Formula, Space group, System, Method, Calculated smallest valence-to-conduction band gap at the same k-point [eV]
orthorhombic Cd3S2Te, Imm2, "(1 0 0)-oriented surface, 8.5 Å thick film", HISS+SOC, 2.763